Computed values

[RPBE] Sc2TaNbRu4Si4 [Pm]: density of states within about 0.4 eV of the Fermi level = 0.550 states/eV per atom
[r²SCAN] Sn2ZnO3, neutral Sn_{Zn} center in a sheet, pure-element reservoirs, 36-atom supercell (remark: doubtful: it relaxed to a cell whose proportions differ from the given one's by over 8%): formation energy = 0.11 eV
[r2SCAN+D3(BJ)] PdTa2Se5 [Cmcm], free-standing 2D crystal, 1 ML: formation energy = -0.70 eV/atom
[HSE06] willemite-II silicon nitride [I-43d]: calculated widest gap near the Fermi level = 5.469 eV, calculated gap between filled and empty levels = 5.469 eV; vs measured: Si3N4 (amorphous): band gap 5.0 eV (298 K)
[PBEsol] Mg3SSeTe [P3m1], (11-20) surface, 6.4 Å film (remark: doubtful: it includes the strain energy of another functional's geometry): surface energy = 0.50 J/m2
[PBEsol] WMo2Si6, (001)-oriented film, thickness ≈ 10 Å, indexed as {100} in the underlying tetragonal cell, Nb substituted for the outermost Mo: work function = 4.76 eV
[HSEsol] Bi3SbSe2Te4 [Cm], free-standing 2D crystal, 2-layer (remark: doubtful): ionization energy = 5.97 eV
[r2SCAN+D4] In2Ga4P3Sb3 [Pmm2], neutral Vac_{Sb} center (site 2 of 2), supercell size: 24 atoms: density of states within about 0.4 eV of the Fermi level = 0.170 states/eV per atom
[HSE06] Al5GaN6 (10-10) [P31m], 9.4 Å thick layer: electron affinity = 2.53 eV
[PBE] L10 NiFe [P4/mmm], (110) surface, 5.3 Å film: net magnetic moment = 1.75 μB/atom
[SevenNet-l3i5 (machine-learned potential)] Ru2Pt2NiAl5 [P4mm], neutral Al vacancy (next to 6 Al, 4 Pt and 4 Ru), 40-atom cell, from the pure elements: formation energy = 2.85 eV
[PBE] GaAlO3 [R-3], (0001) surface, 8.9 Å film: surface energy = 0.92 J/m2
[PBEsol] PdNi2 (010) [Immm], 7.0 Å thick layer: surface energy = 2.30 J/m2
[r2SCAN+D3(BJ)] HfSSe [P2/m], free-standing 2D crystal, 2-layer: ionization energy = 6.11 eV
[PBEsol+D3] Li4Cl3Br [C2/m], neutral Li vacancy (next to 1 Br and 5 Cl), under +3% of biaxial strain in the (001) plane ({311} on the underlying cubic axes), 32-atom cell (remark: doubtful: the moment doesn't fit the electron count, so bands are partly filled on this k-mesh): net spin moment of the cell = 0.551 μB, largest spin moment on one atom = 0.155 μB
[PBE] VCoAg [Imm2], (100) surface, 4.5 Å film (remark: doubtful): mean distance to the nearest neighbour = 2.388 Å, distance between the film's outermost nuclei = 3.738 Å, shortest distance between two atoms = 2.162 Å
[PET-MAD-S 1.6 (machine-learned potential)] Sn3Ge5 [P-43m]: volume = 27.5 Å³/atom
[PBE] ilmenite-type zinc metatitanate (10-11), 8.4 Å thick layer (remark: doubtful: it includes the strain energy of another functional's geometry): surface energy = 0.98 J/m2
[r²SCAN] Pb6TeS2Se3 [Cm]: mean distance from S to its 3 nearest neighbours = 2.855 Å, mean distance from Te to its 3 nearest neighbours = 3.099 Å
[PBEsol] TiVGe2 (100) [Imm2], 8.0 Å thick layer: mean distance to the nearest neighbour = 2.525 Å, distance between the film's outermost nuclei = 6.375 Å, shortest distance between two atoms = 2.483 Å
[PBE] HfTi3 (110) [P4/mmm], 8.5 Å thick layer: surface energy = 1.53 J/m2
[PBEsol] Mg3Cu2As2Te [P4/mmm], neutral Cu_{i} center, supercell size: 32 atoms: largest shift of a host atom = 0.704 Å
[PBE+D3(BJ)] 1T-HfSe2 [P-3m1], Cl substituting for Se, 1 in 18: lattice constant a = 3.700 Å, lattice constant c = 6.146 Å, mean distance from the doped site to its 3 nearest neighbours = 2.683 Å, change in volume per atom = -0.900 %
[MACE-MPA-0 (machine-learned potential)] TiMoN [I41md]: elastic constant C44 = 100.4 GPa, Poisson's ratio (Hill average) = 0.325, longitudinal speed of sound in a polycrystal = 7.065 km/s, transverse speed of sound in a polycrystal = 3.595 km/s, elastic Debye temperature = 521.7 K